In₃GaAl₃Sb₇ (indium gallium aluminum antimonide) [R3m] was studied in r²SCAN, where its ΔH_f equals -0.23 eV per atom.

Within HSE06, Sn₂SiC [P3m1] is found to have a V/N of 19.5 Å³/atom.

Within PBEsol, ordered Mg₀.₅Zn₀.₅BeSeS [P2] is found to have a static dielectric constant κ of 8.5.

CsBaAs (cesium barium arsenide) [P4/nmm] was studied in PBEsol, where its ΔH_f equals -0.77 eV per atom.

Within r²SCAN, TaHf₂AlB₈ (tantalum hafnium aluminum boride) [P6/mmm] is found to have a ρ(300 K) of 13.9 μΩ-cm.

Within PBEsol, the Sc-Ti-Zn compound Sc₂TiZn₆ [P6/mmm] is found to have an electronic density of states near the Fermi level (within about 0.2 eV) of 0.735 states/eV per atom, a DOS spin polarization near E_F of -9.01 %, a G_VRH of 65.42 GPa, a VRH Young's modulus of 160.0 GPa, an elastic stiffness c11 of 214.2 GPa and an elastic stiffness c12 of 52.86 GPa.

Within WC, AlRuBiLaO₆ [R3] (under 12 GPa pressure) is found to have a net spin moment of 0.08 μB per atom.

Within HSE03+SOC, ordered Rb₂S₀.₅Se₀.₅ [P4/mmm] ((001) in-plane biaxial strain of +0.5%) is found to have a theoretical smallest valence-to-conduction band gap at the same k-point of 2.497 eV, an E_strained − E_unstrained of 0.201 meV/atom and a mean biaxial stress (tension positive) of 0.154 GPa.

Within r²SCAN, CsIrS2 [P-3m1] is found to have a static dielectric constant κ of 10.9.

Within PBEsol, CdPb₃STe₃ [R3m] is found to have a V/N of 29.6 Å³/atom.

Within r²SCAN, BeCd4S2Se3 [R3m] (remark: doubtful) is found to have a direction-averaged optical dielectric constant of 6.003 and a n_∞ (orientational average) of 2.450.

Ga₃B₂NAs₄ [R3m] was studied in SOGGA, where its ΔH_f equals 0.02 eV per atom.

Within mBJ, RbMgSb [P4/nmm] is found to have a theoretical smallest valence-to-conduction band gap at the same k-point of 1.771 eV.

RbNaZnS2 [C2/c] (on the lattice of CsNaZnS2) was studied in r²SCAN, where its average distance from each atom to its closest neighbor equals 2.643 Å and its ⟨d⟩ from the Rb site to its 6 NNs equals 3.532 Å.

Within r²SCAN, AgBSiO₄ [I4̄] is found to have a V/N of 11.2 Å³/atom.

Within PBEsol, TiV3 [P4/mmm] (on the lattice of TiNb3) is found to have a net spin moment of 0.40 μB per atom.

Within HSE06, ordered LiIn₀.₅Ga₀.₅Te₂ [I4̄] is found to have a highest zone-center phonon frequency of the computed cell of 321.5 1/cm.

MgMnCr₄Se₈ (magnesium manganese chromium selenide) [F4̄3m] was studied in r²SCAN, where its net spin moment equals 1.21 μB per atom.

Within AM05+SOC, zinc-blende SnC is found to have a V/N of 16.1 Å³/atom.

MoSnS₃Te [P3m1] was studied in HSE06+D3(BJ), where its lowest zone-center optical phonon frequency (negative if imaginary) equals 27.38 1/cm.

Within HISS, Hf4AgN2S [P-6m2] is found to have an electronic density of states near the Fermi level (within about 0.2 eV) of 0.294 states/eV per atom.

Within PBEsol+DMFT, infinite-layer NiLaO₂ (-3% equibiaxial strain in (100), other strain components zero) is found to have a maximum long-time d-shell magnetic moment in the paramagnetic phase of 0.705 Bohr magnetons, a maximum equal-time d-shell moment of 1.079 Bohr magnetons and a quasiparticle mass enhancement of 7.989.

Within PBEsol+D3(BJ), Cd₃Te₂Se [Cmc2₁] is found to have a V/N of 31.1 Å³/atom.

the Ti-Mo-Ru compound Ti₂Mo₂Ru [I4/mmm] was studied in PET-OMat-S (machine-learned potential) (remark: without LO-TO splitting), where its maximum zone-center phonon frequency (no LO-TO splitting) equals 328 1/cm.